{"compound": "orthorhombic Cs2SO4", "method": "DFT (PBEsol)", "remark": "the highest of several in any direction", "longitudinal optical phonon frequency at the Γ point [1/cm]": 1128}
{"compound": "tetragonal BaO2", "space_group": "I4/mmm", "method": "B3LYP", "ε_inf": 3.13}
{"compound": "orthorhombic CuGeO3", "space_group": "Pmma", "method": "B3LYP", "remark": "of the electrons alone, at long wavelengths", "refraction index": 1.78, "Δn": 0.269}
{"compound": "Mn3O4", "space_group": "I41/amd", "system": "on the r2SCAN+U structure", "method": "G₀W₀@r²SCAN+U", "calculated minimum direct band gap [eV]": 2.61}